compound  case  functional  remark  (+/0) defect level above the top of the valence band [eV]  (+/0) defect level below the bottom of the conduction band [eV]  (0/-) defect level above the top of the valence band [eV]  (0/-) defect level below the bottom of the conduction band [eV]
melt-quenched amorphous SiO<sub>2</sub>  vanadium dopant on a Si site, avg. over sites  HSE  this method failed its lab check; a learned potential made the glass; HSE06 spreads holes too much in silica  2.54  4.95  4.80  2.69
melt-quenched amorphous ZrO<sub>2</sub>  H dopant on an O site, avg. over sites  HSE  this method failed its lab check; a learned potential made the glass  4.58  0.63  4.67  0.54